DFT results

compound & symmetry & case & method & remark & result \\
\hline
Sb$_{2}$STe$_{2}$ & P2/m, #10 & 2D sheet, number of layers: 3 & TPSS & - & electron affinity 4.70 eV \\
In5AlN3As3 & P31m & - & PET-OMAD-S (machine-learned potential) & - & volume 20.2 Å³/atom \\
HfIr$_{8}$ intermetallic & I4/mmm, #139 & - & SevenNet-l3i5 (machine-learned potential) & - & elastic constant C44 157.9 GPa; Poisson's ratio (Hill average) 0.338; longitudinal speed of sound in a polycrystal 4.627 km/s; transverse speed of sound in a polycrystal 2.292 km/s; elastic Debye temperature 310.6 K \\
BeCdSe$_{2}$ (beryllium cadmium selenide) & Pmn2$_{1}$, #31 & (100) face, slab thickness = 11.7 Å & HISS & doubtful: it includes the strain energy of another functional's geometry & surface energy 0.31 J/m2 \\
TiMnFeCo intermetallic & F-43m, #216 & - & SevenNet-0 (machine-learned potential) & - & lowest optical phonon at the zone centre (negative if imaginary) 91.87 cm⁻¹ \\
Zr4CoPt & I422 & - & PBEsol & without LO-TO splitting & top optical phonon 201 cm-1 \\
K$_{2}$NaCoN$_{6}$O$_{12}$ & Fm-3, #202 & neutral Na-on-K antisite (Na$_{K}$), 44-atom supercell & GW (G0W0@r2SCAN) & - & calculated widest gap near the Fermi level 4.848 eV; calculated gap between filled and empty levels 4.848 eV \\
Co2CuNiP2 & P-4m2 & - & r2SCAN & - & density of states within about 0.4 eV of the Fermi level 0.445 states/eV per atom; energy of mixing from CoNiP and CoCuP in the P4/nmm structure 6.939 meV/atom \\
MgLa$_{2}$Y intermetallic & C2/m, #12 & neutral Mg-on-Y antisite (Mg$_{Y}$), relative to the pure elements, supercell of 32 atoms & MACE-MPA-0 (machine-learned potential) & - & defect formation energy 0.00 eV \\
Co2AlSi & Fm-3m & (110) surface, 5.9 Å film & r2SCAN & - & density of states within about 0.2 eV of the Fermi level 0.475 states/eV per atom; spin polarisation near the Fermi level 4.93 %; largest spin moment on one atom 0.818 μB \\
YScCS & R3m & (11-20) surface, 5.3 Å film & EV93 & - & electron affinity 2.53 eV \\
YCo$_{2}$Zn intermetallic & R3m, #160 & (11-20) face, slab thickness = 4.0 Å & PBEsol & - & density of states within about 0.2 eV of the Fermi level 1.068 states/eV per atom; spin polarisation near the Fermi level -24.65 %; largest spin moment on one atom 1.171 μB \\